First-principles data

Formula & Case & Theory & Remark & Total kinetic energy of the slab atoms after 112.5 fs [eV] & Total kinetic energy of the slab atoms after 152.7 fs [eV] & Total kinetic energy of the slab atoms after 276.3 fs [eV] \\
\hline
bare m-HfO$_2$(-111) surface & one impact of a neutral 50 eV Ar atom, incident at 75° from the normal, on a line that passes 0.52 Å from O at the top and 1.84 Å from Hf 0.9 Å below the top, slab at 0 K, depths below the host's highest atom, negative above it & r²SCAN molecular dynamics & one trajectory, not a mean & 11.23 & 12.20 & 11.51 \\